Simulation summary

- melt-quenched amorphous InGaZnO4 (quench rate 270 K/ps), metal with the most spin at interstitial H (charge 0; with a neutral H atom or a hole on O): LAK on r2SCAN geometries (remark: a learned potential made the glass; the isotropic part lacks core polarization; such forms are almost never the stable ones; some sites aren't minima in HSE06; most sites ionize in HSE06) isotropic ⁶⁷Zn hyperfine coupling (mean over 8 sites where that is Zn) -33.0 MHz, isotropic ⁶⁷Zn hyperfine coupling (lowest of 8 sites where that is Zn) -63.0 MHz, isotropic ⁶⁷Zn hyperfine coupling (highest of 8 sites where that is Zn) 0.0 MHz, scatter (1σ) of the isotropic ⁶⁷Zn hyperfine coupling (over 8 sites where that is Zn) 26 MHz